{"compound": "Mg₂Cd₄SSe₅", "space_group": "Pm, no. 6", "system": "Te replacing Se (site 1 of 5), sublattice concentration 1/10", "method": "PET-OMat-S (machine-learned potential)", "substitutional energy [eV]": 0.60}
{"compound": "CdHgZn₂S₄", "space_group": "Pm, no. 6", "system": "neutral Zn antisite on the Cd site, supercell size: 32 atoms, reference: pure elements", "method": "PBEsol", "ΔEf [eV]": -0.44}